Computed values

Q: What does r2SCAN give for a Nb2Ni3Si Laves phase(10-10) slab (4.2-Å-thick slab)?
A: The density of electronic states g(E) within roughly 0.2 eV on either side of the Fermi level is 1.304 states/eV per atom.

Q: What does PBEsol+D3(BJ) give for monoclinic Ba2CuAg3O4 [C2/m]?
A: The orientationally averaged effective hole mass (harmonic average) is 0.652 mₑ and the BaAg2O2–BaCu2O2 mixing energy (I41/amd endmembers as reference) is -2.514 meV per atom.

Q: What does optPBE-vdW give for the point defect Se_Te in tetragonal VSiTe [P4/nmm] (1/8 substitution)?
A: The density of electronic states g(E) within roughly 0.4 eV on either side of the Fermi level is 0.628 states/eV per atom.

Q: What does PBEsol give for HfCoPt2 [P4/mmm]?
A: The density of electronic states g(E) within roughly 0.4 eV on either side of the Fermi level is 0.607 states/eV per atom, the spin polarisation in the vicinity of the Fermi level is -50.92 %, the VRH shear modulus G is 130.2 GPa, the E_VRH is 331.6 GPa, the elastic constant C11 is 366.5 GPa and the elastic constant C12 is 181.7 GPa.

Q: What does r2SCAN give for the point defect Mg_Al in beta1-Cu3Al [Fm-3m] (1/8 substitution)?
A: The lattice parameter a is 5.798 angstrom, the average distance from the dopant site to its 8 nearest neighbors is 2.569 angstrom and the volume change per atom is 0.826 %.

Task: estimate the PBEsol result for a slab model of the (11-20) surface of ScMoC2 (thickness ≈ 8 Å, indices referred to the ordered cell, Hf substituted for the outermost Sc).
Answer: magnetic moment 0.07 μB/atom

Q: What does HSE06 give for a tetragonal Zr5Mo(110) slab [P4/mmm] (4.7-Å-thick slab) (remark: doubtful: it includes the strain energy of another functional's geometry)?
A: The specific surface energy is 1.50 J m⁻².

Task: estimate the r2SCAN result for the point defect Zr_i^× in tetragonal Hf2ZrTiO8 [P-42m] (24 atoms/cell).
Answer: maximum atomic displacement in the host lattice 2.508 angstrom

Q: What does TM give for O substituting for N (site 3 of 3) in TaNbCN [P3m1] (1 in 12)?
A: The density of electronic states g(E) within roughly 0.4 eV on either side of the Fermi level is 0.368 states/eV per atom.

Q: What does r2SCAN+SOC give for a tetragonal RuPt5(110) slab [P4/mmm] (7.7-Å-thick slab)?
A: The specific surface energy is 2.24 J m⁻².

Q: What does PBEsol+DMFT give for an orthorhombic V2Pt3Pd(010) slab [Cmmm] (11.4-Å-thick slab)?
A: The maximum dynamically screened moment of a d shell in the paramagnetic state is 2.176 Bohr magnetons and the largest instantaneous d-electron local moment is 2.691 Bohr magnetons.

Task: estimate the SevenNet-0 (machine-learned potential) result for Sb substituting for Ge (site 3 of 6) in Sn2SiGe3 [P1] (1 in 12).
Answer: substitutional energy 0.32 eV

Task: estimate the MACE-MPA-0 (machine-learned potential) result for the point defect V_Hf^× (site 3 of 3) in trigonal Hf5TiC2N4 [P-3m1] (36-atom supercell, referenced to the pure elements).
Answer: formation energy E_f 1.83 eV

Task: estimate the mBEEF result for orthorhombic VMo4Sn [Cmmm].
Answer: density of electronic states g(E) within roughly 0.4 eV on either side of the Fermi level 0.869 states/eV per atom

Task: estimate the PBEsol result for monoclinic Fe2Ir [C2/m] (remark: doubtful: it relaxed to a cell whose proportions differ from the given one's by over 8%).
Answer: magnetic moment 1.52 μB/atom

Task: estimate the r2SCAN+rVV10 result for the point defect Co_Mn (site 2 of 2) in rhombohedral CaMn2SnO6 [R3] (1/8 substitution).
Answer: total magnetization of the cell 30 Bohr magnetons and highest spin magnetic moment among all atomic sites 4.059 Bohr magnetons

Q: What does HSE06 give for a tetragonal CoAuSn4(101) slab [P4/mmm] (3.7-Å-thick slab)?
A: The electron work function is 4.25 eV.

Q: What does DD-RSH-CAM give for hexagonal Ca4OCl6 [P6_3mc]?
A: The calculated max. energy gap near E_F is 8.531 eV and the calculated electronic gap between occupied and empty levels is 8.531 eV.

Task: estimate the HSE06 result for a slab model of the (100) surface of BaMgAsF (thickness ≈ 11 Å, indices referred to the ordered cell, Sb substituted for the outermost As).
Answer: calculated bandgap 1.26 eV

Task: estimate the LDA result for the point defect V_In^× (site 1 of 3) in trigonal In3Al3P4As2 [P3m1] (36 atoms/cell).
Answer: calculated electronic gap between occupied and empty levels 0.000 eV

Task: estimate the LDA result for the (111) surface of Rb2ReI6 [Fm-3m] (13.0 Å film) (remark: not the ground state).
Answer: calculated bandgap 0.60 eV

Task: estimate the r2SCAN result for a slab model of the (100) surface of Fe7Ni3 (film thickness ~13 Å, {110}-oriented with respect to the parent cubic axes).
Answer: density of electronic states g(E) within roughly 0.2 eV on either side of the Fermi level 0.777 states/eV per atom, spin polarisation in the vicinity of the Fermi level -65.61 % and highest spin magnetic moment among all atomic sites 3.259 Bohr magnetons

Q: What does r2SCAN give for K substituting for Ba in Ba2Mg17 [R-3m] (1 in 4)?
A: The density of electronic states g(E) within roughly 0.4 eV on either side of the Fermi level is 0.486 states/eV per atom.

Q: What does r2SCAN give for monoclinic Co2Pt2NiAl [C2/m]?
A: The lattice parameter a is 8.537 angstrom, the b is 3.804 angstrom, the c-axis lattice parameter is 5.248 angstrom, the mass density is 12.66 g/cm3, the avg. NN distance r_NN is 2.540 angstrom and the cell angle beta (conventional cell) is 113.9 deg.